DFT results

[PET-OMat-S (machine-learned potential)] orthorhombic ordered Ti0.75Zr0.25 (Cmmm): formation energy from the elements = 0.10 eV atom⁻¹
[DFT-r2SCAN] hexagonal ordered ZnS0.5Se0.5 (P63mc): formation energy from the elements = -0.91 eV atom⁻¹
[DFT-r2SCAN] hexagonal Ti3AgN (P63/mmc): formation energy from the elements = -0.76 eV atom⁻¹
[DFT-PBEsol] rhombohedral Mg2ZnBe3As3H3 (R3): formation energy from the elements = -0.11 eV atom⁻¹
[vdW-DF2] rhombohedral LaNaS2 (R3m): formation energy from the elements = -2.07 eV atom⁻¹
[DFT-HSE06] V2Ni5Pd (I4/mmm): formation energy from the elements = -0.12 eV atom⁻¹
[MACE-MPA-0 (machine-learned potential)] tetragonal Zn5AuCu2 (I4/mmm): formation energy from the elements = -0.09 eV atom⁻¹
[LAK] monoclinic WRuSiGe3 (Cm) (remark: doubtful: it includes the strain energy of another functional's geometry): formation energy from the elements = 0.13 eV atom⁻¹
[AM05] Na4Mg2Zn2Sb3As (Fmm2): formation energy from the elements = -0.27 eV atom⁻¹
[SevenNet-0 (machine-learned potential)] BaBiS3 (Imma): formation energy from the elements = -0.94 eV atom⁻¹
[DFT (LDA)] W5Ru3 (P4/mmm): formation energy from the elements = 0.30 eV atom⁻¹
[DFT (LDA)] cubic AlTe (Fm-3m): formation energy from the elements = -0.25 eV atom⁻¹
[DFT-HSE06] monoclinic ordered Sn0.5Ge2.5N4 (Pm): formation energy from the elements = 0.02 eV atom⁻¹
[SevenNet-0 (machine-learned potential)] monoclinic Cd4SSeTe2 (Cm): formation energy from the elements = -0.54 eV atom⁻¹
[DFT (LDA)] monoclinic Li3Au3H4F2 (Cm): formation energy from the elements = -0.91 eV atom⁻¹
[DFT-r2SCAN] Hg4ZnS2Se3 (Imm2): formation energy from the elements = -0.37 eV atom⁻¹
[DFT-r2SCAN] rhombohedral TeSeO6 (R-3): formation energy from the elements = -0.55 eV atom⁻¹
[DFT-PBEsol] tetragonal CoCu5 (P4/mmm): formation energy from the elements = 0.07 eV atom⁻¹
[DFT-r2SCAN] CuGaSeS (Cc): formation energy from the elements = -0.65 eV atom⁻¹
[DFT-PBEsol] cubic Al3Ge (Pm-3m): formation energy from the elements = 0.07 eV atom⁻¹
[revTPSS] cubic BaTiF6 (Fm-3m): formation energy from the elements = -3.62 eV atom⁻¹
[r²SCAN+SOC] InAl4PAs4 (Imm2): formation energy from the elements = -0.59 eV atom⁻¹
[LAK] tetragonal CaAuCuGe2 (I-4m2): formation energy from the elements = -0.33 eV atom⁻¹
[PET-OMat-S (machine-learned potential)] rhombohedral KTlSn2Br6 (R3): formation energy from the elements = -1.15 eV atom⁻¹